Simulation summary

1. hexagonal Cr3Nb2Si [P63/mmc, #194], neutral missing Nb atom, supercell size: 36 atoms: HSEsol DOS near E_F (about ±0.4 eV) 0.460 states/eV per atom
2. LaIr2GeP [Cmme]: r2SCAN+rVV10+SOC DOS near E_F (about ±0.4 eV) 0.495 states/eV per atom
3. rhombohedral BiLaTeY [R3m, #160], Br replacing Te, sublattice concentration 1/7: rMS-RPBEl DOS near E_F (about ±0.4 eV) 0.491 states/eV per atom
4. Ti2TaNbAl11Hg [P4/mmm]: HISS+SOC DOS near E_F (about ±0.4 eV) 0.306 states/eV per atom